Simulation summary

rev-vdW-DF2 run on α-cristobalite SiO2(101) slab bearing 4.9 single silanols (≡Si-OH) per square nanometer of surface, band of the bend of CH bonded to two C (the 4th highest in wavenumber of 8 such; 2 modes per cell) at the reacting site after the step O-H* + SiPh(OMe)3 → O-SiPh(OMe)2* + MeOH, 1.6 nm² surface cell (remark: not checked against measurements; the product may have lower forms) finished: infrared intensity (per cell, field normal to the surface) = 2.0 km/mol